Calculated properties

HfS2 (hafnium disulfide) (R-3m, No. 166), interstitial Li atom (Li_i), optimal growth conditions for forming the defect by r²SCAN+rVV10 with HSE06 band edges -> E_f(q = +1, E_F = E_VBM) -1.77 eV, E_f(q = 0, E_F = E_VBM) -0.01 eV
GaAlF6 (R-3), F vacancy, in the growth that favours it most by r²SCAN with HSE06 band edges -> formation energy (E_F = E_g/2) 0.33 eV